First-principles data

crystal & theory & remark & result \\
\hline
F-43m CdS(110) on R-3m RbTmS2(10-14) & r2SCAN+rVV10 & - & work of separation 0.661 J/m2; smallest cross-interface atomic separation 2.59 angstrom; interface dipole 1.58 eV \\
tetragonal YSi2 (001)/ScN (100) & r2SCAN+rVV10 & this method failed a lab check: work of separation & work of separation 1.34 J/m2 \\
Bi (0001)–Ti-terminated Ti3AlC2 (0001) (312 MAX type) interface & r2SCAN+rVV10 & - & work of separation 1.84 J/m2; work of adhesion W_ad (at most 2γ_metal) 0.622 J/m2; contact angle 0 degrees; interlayer distance at the interface 2.45 angstrom \\
film of Al (110) on VFeSb (100), coincidence cell 4 & r2SCAN+rVV10 with HSE06 band edges & this method failed a lab check: a barrier's change between two metals on one substrate & Φ_Bn 0.577 eV; Φ_Bp 0.868 eV \\
CoF2 (101) deposited on CaGeN2 (101) & r2SCAN+rVV10 with HSE06 band edges & - & ΔE_v (CoF2 relative to CaGeN2) -2.14 eV; ΔE_c (CoF2 relative to CaGeN2) -1.18 eV \\
K2Se (110)/AlGaN2 (100) [wurtzite (11-20)] & r2SCAN+rVV10 & - & work of separation 0.703 J/m2; smallest cross-interface atomic separation 2.47 angstrom; interface dipole -1.38 eV \\
AlInP2 (100) [zincblende (110)]/K3As (10-10), coincidence cell 2 & r2SCAN+rVV10 & - & work of separation 0.702 J/m2; smallest cross-interface atomic separation 2.45 angstrom; interface dipole 2.15 eV \\
Pnnm RuAs2(010) on Fd-3m Ge(110), fit 2 & r2SCAN+rVV10 with HSE06 band edges & - & ΔE_v (RuAs2 relative to Ge) -1.10 eV; ΔE_c (RuAs2 relative to Ge) -0.770 eV \\
LaInO3 (110) deposited on FeP2 (001) & r2SCAN+rVV10 with HSE06 band edges & - & ΔE_v (LaInO3 relative to FeP2) -2.13 eV; ΔE_c (LaInO3 relative to FeP2) 0.604 eV \\
AuGa2 on GaAs(001) & DFT-r2SCAN & - & specific interfacial energy 0.686 J/m2 \\
Fm-3m CeO2(110) on Fm-3m K2Pt(110) & r2SCAN+rVV10 & - & work of separation 1.20 J/m2; smallest cross-interface atomic separation 2.62 angstrom; interface dipole 0.815 eV \\
Pd(111) on ZrO2(100) (polar orthorhombic hafnia structure) & r2SCAN+rVV10 & this method failed a lab check: a work of adhesion's change between two substrates & work of separation 1.34 J/m2; work of adhesion W_ad (at most 2γ_metal) 1.34 J/m2; contact angle 107 degrees \\
Cr(110) on LaAlO3(10−14) (rhombohedral perovskite structure) & r2SCAN+rVV10 & - & interlayer distance at the interface 1.48 angstrom \\
Pnma PtGe(001) on R-3m KLaO2(10-14) & r2SCAN+rVV10 & - & smallest cross-interface atomic separation 1.82 angstrom; interface dipole 2.91 eV \\
P63/mmc Re(10-10) on Amm2 BaTiO3(100) & r2SCAN+rVV10 with HSE06 band edges & this method failed a lab check: a barrier's change between two metals on one substrate & Φ_Bn 0.446 eV; Φ_Bp 3.07 eV \\
SrSnO3 (001) deposited on Pb2O3 (100) & r2SCAN+rVV10 with HSE06 band edges & - & ΔE_v (SrSnO3 relative to Pb2O3) -1.78 eV; ΔE_c (SrSnO3 relative to Pb2O3) -0.193 eV \\
Cmcm Hf3AlN(021) on Fm-3m Au(100), fit 3 & r2SCAN+rVV10 & - & work of separation 4.00 J/m2; smallest cross-interface atomic separation 2.51 angstrom; interfacial contact potential -0.894 eV \\
Bi (0001)–La2O3 (0001) (A-type sesquioxide type) interface & r2SCAN+rVV10 with HSE06 band edges & - & Φ_Bn 2.74 eV \\
Ag2BaS2 (0001) deposited on YTaO4 (010) & r2SCAN+rVV10 with HSE06 band edges & - & ΔE_v (Ag2BaS2 relative to YTaO4) 3.45 eV; ΔE_c (Ag2BaS2 relative to YTaO4) -0.199 eV \\
NiSb2 (101)/PdSb2 (110), coincidence cell 3 & r2SCAN+rVV10 & - & work of separation 1.35 J/m2; smallest cross-interface atomic separation 2.59 angstrom; interfacial contact potential 0.207 eV \\
NbSi2 (10-11)/cubic La (100), coincidence cell 3 & r2SCAN+rVV10 & - & work of separation 2.67 J/m2; smallest cross-interface atomic separation 2.84 angstrom; interfacial contact potential 1.81 eV \\
SrSiO3 (100) deposited on TbN (100), coincidence cell 2 & r2SCAN+rVV10 with HSE06 band edges & 4f levels left out & ΔE_v (SrSiO3 relative to TbN) -4.09 eV; ΔE_c (SrSiO3 relative to TbN) 1.64 eV \\
Ag (100)/CuScO2 (11-20), coincidence cell 2 & r2SCAN+rVV10 & this method failed a lab check: work of separation & work of separation 1.03 J/m2 \\
Nb3B4 (001)/Y5Ge3 (10-10) & r2SCAN+rVV10 & - & work of separation 3.21 J/m2; smallest cross-interface atomic separation 2.36 angstrom; interfacial contact potential 0.864 eV \\